Computed values

According to r²SCAN+rVV10, CeCsI8Rb2 (space group P2/m, No. 10) has a magnitude of CQ(Rb) of 6.20 MHz and a Rb NQR frequency ν_NQR (highest line) of 3.26 MHz.
At the r2SCAN level, Al2Ga2Hf3 (space group Immm, No. 71) shows a magnitude of CQ(Al) of 4.95 MHz and an Al NQR frequency ν_NQR (highest line) of 1.45 MHz.